Calculated properties

[GLLB-SC] TiCl4 (P2/c), on the lattice of ZrCl4: hole effective mass (harmonic mean over directions) = 2.390 m_0
[DFT-PBE] SrSnTi₂O₆ (I4̄2m, #121) (remark: doubtful): hole effective mass (harmonic mean over directions) = 0.828 m_0
[DFT-PBEsol] YBiIn₂O₆ (P3̄m1, #164), (0001)-plane biaxial strain: +1.5%: hole effective mass (harmonic mean over directions) = 1.711 m_0, elastic strain energy = 4.068 meV per atom, average in-plane stress (σ_xx + σ_yy)/2 (tensile > 0) = 2.950 GPa
[DFT-PBE] Sn₂GeSiO₈ (I4̄, #82) (remark: doubtful): hole effective mass (harmonic mean over directions) = 0.857 m_0
[rVV10] GeCr₂SiS₆ (R3, #146) (remark: not the ground state): hole effective mass (harmonic mean over directions) = 2.241 m_0, Voigt–Reuss–Hill shear modulus = 23.32 GPa, VRH-averaged elastic modulus E = 59.36 GPa, elastic tensor component C11 = 144.6 GPa, elastic tensor component C12 = 36.26 GPa, elastic tensor component C13 = 16.20 GPa
[GFN1-xTB (tight binding)] TiSi4C5 (I-4m2): hole effective mass (harmonic mean over directions) = 1.096 m_0
[DFT-r2SCAN] GeScSbTe₄ (R3m, #160) (remark: doubtful: the gap is so narrow that the bands may be inverted): hole effective mass (harmonic mean over directions) = 0.246 m_0
[DFT-r2SCAN] Pb₂HfTiO₆ (Fm3̄m, #225), (001)-plane biaxial strain: +1%: hole effective mass (harmonic mean over directions) = 0.464 m_0, elastic strain energy = 2.675 meV per atom, average in-plane stress (σ_xx + σ_yy)/2 (tensile > 0) = 3.510 GPa
[DFT (LDA)] GeSiN₂O (P2₁, #4), (001)-plane biaxial strain: +2.4%: hole effective mass (harmonic mean over directions) = 3.944 m_0, elastic strain energy = 11.24 meV per atom, average in-plane stress (σ_xx + σ_yy)/2 (tensile > 0) = 6.026 GPa
[PW91+U] Mg3NCl3 (Pm-3m) (remark: doubtful): hole effective mass (harmonic mean over directions) = 0.644 m_0
[PBE+D4] CdZn₇Te₈ (R3m, #160), (0001)-plane biaxial strain: +1%: hole effective mass (harmonic mean over directions) = 0.265 m_0
[PW91] ScInGa₂O₆ (R3, #146) (remark: doubtful): hole effective mass (harmonic mean over directions) = 1.981 m_0